Simulation summary

compound & space group & case & theory & remark & result \\
\hline
alpha-Al2O3 & R-3c & Ca on Al's site next to interstitial H, charge +1, C1 symmetry, local vibrational mode: the 2nd highest of 3, a bend or wag of H across its bond to O & RPBE at r2SCAN's lattice & - & harm. freq. 1371 cm^-1 \\
OH-terminated amorphous SiO$_2$ (4.1 OH nm⁻²) & - & band of the antisymmetric C-H stretch of CH3 bonded to N (the 2nd highest in wavenumber of 3 such; one mode per cell) at the reacting site after the step O-H* + O-Hf(C5H5)(NMe2)2* → (O)2Hf(C5H5)(NMe2)* + HNMe2 (earlier: HfCp(NMe2)3 binds at O-H and loses NMe2 as HNMe2), cell area 1.5 nm² & r2SCAN+rVV10 & such values missed their lab check in r2SCAN+rVV10; one small patch, and a learned potential made the glass; the product may have lower forms & harm. freq. 3064 cm^-1; ν$_{anh}$ (Morse estimate) 2928 cm^-1; ω$_{harm}$ (D in place of H) 2269 cm^-1 \\
2×1-reconstructed (100) face of silicon with each row consisting of identically oriented OH–Si–Si–H dimers & - & band of the antisymmetric C-H stretch of CH2 bonded to C and N (the lower in wavenumber of 2 such; one mode per cell) at the reacting site after the step O-H* + Hf(NEtMe)4 → O-Hf(NEtMe)3* + HNEtMe, cell area 1.2 nm² & r2SCAN+rVV10 & the product may have lower forms & harm. freq. 2936 cm^-1; ν$_{anh}$ (Morse estimate) 2796 cm^-1; ω$_{harm}$ (D in place of H) 2177 cm^-1 \\
β-Si$_3$N$_4$ & - & C–O complex (C$_{\mathrm{Si}}$–O$_{\mathrm{N}}$), charge 0, Cs symmetry, local vibrational mode: the only one, mainly a stretch of N-C & PBEsol at r2SCAN's lattice & may lie within the host's longitudinal optical band & harm. freq. 1185 cm^-1 \\
baddeleyite-type HfO$_2$ & - & C–H complex (C$_{\mathrm{O}}$–H$_{\mathrm{i}}$), charge +1, at a 3-fold site of O, C1 symmetry, local vibrational mode: the 3rd highest of 3, an asymmetric O-C-Hf stretch & DFT (r2SCAN) & its lab check passed, but had no case like this; may lie within the host's longitudinal optical band & harm. freq. 844 cm^-1; harmonic frequency ω with an O atom 1.53 Å away from the defect's C labeled as ¹⁸O instead of ¹⁶O 835 cm^-1 \\
otherwise H-covered Ge(110) & - & band of the bend of SiH bonded to Ge (one mode per cell) at the reacting site after the step SiH3* → SiH* + H2(g) (at two bonded surface atoms (Ge-SiH3 and Ge-H)), 1.4 nm² cell & DFT (PBEsol) & the product may have lower forms & harm. freq. 504 cm^-1 \\
4H-SiC & P63mc & Mg on Si's site next to Mg on Si's site, 4H polytype, charge -1, C1 but nearly Cs symmetry, local vibrational mode: the 3rd highest of 3, mostly of atoms other than the defect's Mg, in a phonon gap & DFT (r2SCAN) & its lab check passed, but had no case like this; the ground state's spin is unsure; a nearby empty level may soften the modes too much & harm. freq. 651 cm^-1; harmonic wavenumber ν̃ of the ²⁶Mg-labelled defect (²⁶Mg replacing ²⁴Mg) 650 cm^-1 \\
monoclinic ZrO$_2$ & - & N–H complex (N$_{\mathrm{O}}$–H$_{\mathrm{i}}$), charge 0, at a 3-fold site of O, C1 symmetry, local vibrational mode: the 2nd highest of 2, a bend or wag of H across its bond to N & RPBE at r2SCAN's lattice & - & harm. freq. 851 cm^-1 \\